{"compound": "reaction CH₃C(O)O* + O* → CH₂C(O)O* + OH* on the Mo(321) surface", "method": "harmonic transition-state theory on rev-vdW-DF2", "remark": "this method missed its lab check on barriers", "log10 k_fwd (s⁻¹ per site, unit coverages) at 200 °C": -0.2, "log10 k_fwd (s⁻¹ per site, unit coverages) at 300 °C": 1.8, "log10 k_fwd (s⁻¹ per site, unit coverages) at 400 °C": 3.2, "log10 of the reverse rate coefficient in s⁻¹ per surface site at 300 °C, for unit coverages of the reacting species": 6.6}
{"compound": "reaction Ru(dmpd)2* → Ru(CH3C(CH)CHC(CH2)CH3)(dmpd)* + H* on Ru(10-15)", "system": "dmpd: 2,4-dimethylpentadienyl", "method": "optB88-vdW//rev-vdW-DF2", "remark": "the same calculation in rev-vdW-DF2 missed its lab check", "forward barrier E_a,fwd, referenced to the adsorbed reactant [eV]": 0.06, "E_TS − E(gas-phase reactant) [eV]": -4.37}
{"compound": "zinc-blende SiGe", "system": "V_Si, an ordered alloy, charge -2, spin 1, about C3v symmetry, nucleus: Ge with 4 Si at 2.40 to 2.42 Å, 4.12 Å from the atom with the most spin, mean of 6 alike", "method": "DD-PBE0 on HSE06 geometries", "remark": "the ground state is unsure; the isotropic part lacks core polarization", "a_iso(⁷³Ge) [MHz]": -4.25, "anisotropic ⁷³Ge hyperfine coupling constant b (A∥ = a + 2b) [MHz]": -0.89}
{"compound": "freestanding (001)-oriented monoclinic ZrO₂ (P21/c) thin film with a thickness of 6 cation layers", "system": "with 1 HF taken up on each face per 27 Å² cell", "method": "HSE06 on r²SCAN+rVV10 geometries", "remark": "not checked against measurements; sensitive to the arrangement of H; the k-mesh can miss a band edge", "mean electron affinity χ of the two faces, referenced to the bulk conduction band minimum [eV]": 3.33}
{"compound": "interfacial Cl at coincident Ir(111)/Ti(0001)", "system": "one solute atom per 1.02 nm², matched at 16:13 surface cells, rotated by 13.9°, Ti strained by 2.7% and 2.7%", "method": "GGA-PBEsol", "remark": "the same calculation in r2SCAN missed its lab check; an idealized interface, with no sites tried inside the Ti; the interface's composition is only metastable; a lower structure may exist; a lower, rearranged form isn't counted; the conductor would break within itself first", "ΔW_sep per solute atom (Rice-Wang), solute on the Ir fracture surface, negative for embrittlement [eV]": -3.96}
{"compound": "OH-terminated amorphous Al₂O₃ (7.2 OH nm⁻²)", "system": "reaction O-H* + Mo(PhEt)2 → O-Mo(PhEt)(PhEt·H)* (Mo(PhEt)2 = bis(ethylbenzene)molybdenum) at a full inhibitor layer of acetylacetone (enol) (bound by Hacac + OH* → C5H7O2* + H2O; 3.6 per nm²), 1.11 nm² cell", "method": "rev-vdW-DF2//r²SCAN+rVV10", "remark": "not checked against measurements; a higher saddle may lie on the way; one patch of a glass that a learned potential made; the slab has a lower form", "E_TS relative to the separated reactants [eV]": 4.10, "transition-state energy difference between the inhibited and uninhibited surfaces (inhibited − uninhibited, each at its best site) [eV]": 3.64}
{"compound": "NH₂-terminated α-cristobalite SiO₂(101) surface (4.9 groups per nm²)", "system": "reaction N-H* + AlCl3 → N-AlCl2* + HCl (first ligand exchange), 1.63 nm² cell", "method": "ωB97M-V//r²SCAN+rVV10 with a CCSD(T) cluster correction", "remark": "r2SCAN+rVV10 missed its lab check on barriers; a higher saddle may lie on the way; the surface is metastable, as it has a lower form", "ΔE‡ (from the adsorbed state) [eV]": 1.22, "E_TS relative to separated reactants [eV]": -1.08, "reverse barrier height with respect to the products in their adsorbed state [eV]": 0.23, "overall reaction barrier, maximum energy rise from any state to a subsequent state, including product desorption [eV]": 1.37}
{"compound": "a-HfO₂-coated a-In₂O₃", "system": "O atom (bonded to 3 In at 2.05 to 2.12 Å; 4.1 Å into the amorphous In2O3 from the interface) in a stack", "method": "r²SCAN ΔSCF on HSE06 geometries", "remark": "atoms' shifts narrowly missed their lab check; one small model of the interface", "O 1s XPS peak shift towards higher binding energy from the average position inside the amorphous In₂O₃ [eV]": -0.80}